DFT results

crystal; space group; case; functional; remark; result; measured
CuZnAlP2; Pmmm; on the lattice of CuZnAlAs2; PBE; -; "mean nearest-neighbour (NN) spacing 2.535 Å; ⟨d⟩ from the P site to its 6 NNs 2.559 Å"; -
ZnSnO3; R3m; +1.2% biaxial strain in the (0001) plane; PET-MAD-S 1.6+D3(BJ) (machine-learned potential); -; volume 11.8 Å³/atom; -
InAl2PAs2; I-4m2; at 1 GPa; PBEsol; without LO-TO splitting; top zone-centre optical mode 402 cm⁻¹; -
orthorhombic AgAl; Pmmn, #59; -1.2% biaxial strain in the (010) plane; r2SCAN; doubtful: it includes the strain energy of another functional's geometry; energy difference ΔE with respect to the unstrained lattice -1.450 meV per atom; -
cubic AlP; -; -; PBE; -; "Poisson's ratio (Hill) 0.261; Vickers hardness H_V from an empirical formula 7.117 GPa; isotropic aggregate V_P 7.945 km s⁻¹; aggregate shear-wave velocity V_S 4.520 km s⁻¹; Debye temperature from elastic wave velocities 543.4 K"; Knoop hardness 500 kgf/mm² (zincblende), Debye temperature 687 K (300 K)
orthorhombic RuNi3Si8; Cmmm, #65; -; PBEsol; -; DOS within ~0.4 eV of E_F 0.248 states/eV per atom; -
wurtzite InAs; P6_3mc, #186; +1% biaxial strain in the (11-20) plane; GFN1-xTB (tight binding); -; lowest zone-center optical phonon frequency (negative if imaginary) 17.02 cm⁻¹; -
monoclinic RbOH; P2_1/m, #11; +1.5% biaxial strain in the (010) plane; PET-OMAD-S (machine-learned potential); -; volume 16.9 Å³/atom; -
Mo3C; Cmcm; at 6 GPa; PET-MAD-S 1.6 (machine-learned potential); -; volume 12.6 Å³/atom; -
tetragonal CaSnO2S; P4/mmm, #123; at 3 GPa; PBE; doubtful; DOS within ~0.2 eV of E_F 0.024 states/eV per atom; -
monoclinic WMoN; P2/m, #10; +1.5% shear strain between [010] and [100]; WC; -; "DOS within ~0.2 eV of E_F 0.552 states/eV per atom; energy difference ΔE with respect to the unstrained lattice 0.851 meV per atom; shear stress component 1.538 GPa"; -
Hf2Sn2S3Se5; -; sheet; PBEsol; -; E_vac − E_CBM 5.16 eV; -